Simulation summary

formula, space group, system, theory, step in an electron's potential energy across the fault (going towards the cation face) [eV]
CdS, No. 186, extrinsic SF on (0001), PBEsol on r2SCAN geometries, -0.102
ZnS, No. 216, extrinsic SF on (111), LDA on r2SCAN geometries, 0.006
BN, No. 216, "coherent (111) twin boundary, a rotation twin, under 2% tensile biaxial strain in the plane", LDA on r2SCAN geometries, 0.050
SiC, P63mc, "double Shockley stacking fault (5,1) on (0001), 6H polytype, Zhdanov numbers counted towards the Si face", PBEsol on r2SCAN geometries, -0.004
ZnTe, F-43m, "coherent twin boundary on (111), a rotation twin, under 2% compressive biaxial strain in the plane", LDA on r2SCAN geometries, -0.018
InP, No. 216, extrinsic SF on (111), LDA on r2SCAN geometries, 0.016
CdTe, F-43m, "intrinsic stacking fault on (111), under 2% tensile biaxial strain in the plane", HSE06 on r2SCAN geometries, 0.034
GaN, No. 186, "intrinsic I2 fault on the (0001) plane, under 3% compressive strain along the plane's normal, counting the work against that constant stress", LDA on r2SCAN geometries, -0.261
InAs, No. 216, extrinsic SF on (111), PBEsol on r2SCAN geometries, 0.018
BeO, No. 186, "intrinsic I2 fault on the (0001) plane, under 2% compressive biaxial strain in the plane", LDA on r2SCAN geometries, -0.213
AlN, No. 186, "intrinsic I2 fault on the (0001) plane, under 2% compressive biaxial strain in the plane", LDA on r2SCAN geometries, -0.447
InN, No. 186, "intrinsic I2 fault on the (0001) plane, under 2% tensile biaxial strain in the plane", LDA on r2SCAN geometries, -0.238
InSb, No. 216, "coherent (111) twin boundary, a rotation twin, under 2% tensile biaxial strain in the plane", PBEsol on r2SCAN geometries, 0.007
AlAs, No. 216, "3-layer microtwin on (111), both faces together", LDA on r2SCAN geometries, 0.045
GaP, No. 216, "coherent (111) twin boundary, a rotation twin, under 3% tensile strain along the plane's normal, counting the work against that constant stress", HSE06 on r2SCAN geometries, 0.001